Q: What does DFT-PBE give for SrPbHf$_2$O$_6$ in #123 (remark: doubtful)?
A: The mean electron mass is 0.82 m_e.

Q: What does WC give for CuZr2 in I4/mmm?
A: The density of states within about 0.2 eV of the Fermi level is 0.603 states/eV per atom.

Task: estimate the SCAN result for Sr$_2$ZrRuO$_6$ in #87.
Answer: density of states within about 0.2 eV of the Fermi level 0.710 states/eV per atom and largest spin moment on one atom 0.000 μB

Task: estimate the HSE06@PBE result for a nanosheet of Hf$_3$S$_4$Se$_2$.
Answer: calculated smallest direct gap 1.863 eV